Compound  System  Method  Remark  Result
complex formation in water (C₉H₆NO⁻ + [Fe(H₂O)₆]³⁺ ⇌ [Fe(C₉H₆NO)(H₂O)₄]²⁺ + 2 H₂O)  ligand, in any protonation state: 8-hydroxyquinolinate  PBE0-D3(BJ)/SMD//B3LYP-D4 with no outer waters  the same calculation in ωB97M-V/SMD missed its lab check; the method's mean absolute error on like measurements is 10.0 log units; a ligand is largely a radical, so the oxidation state is only formal  log10 of the binding constant at 25 °C 32.5
reaction [Rh(H₂O)₆]³⁺ + C₃H₄N₂ ⇌ [Rh(C₃H₄N₂)(H₂O)₅]³⁺ + H₂O in aqueous solution  ligand, in any protonation state: imidazole  ωB97M-V/SMD//B3LYP-D4 with no outer waters  this method missed its lab check; the method's mean absolute error on like measurements is 9.3 log units  log10 of the binding constant at 25 °C 13.4; standard Gibbs energy of reaction at 25 °C -76.5 kJ/mol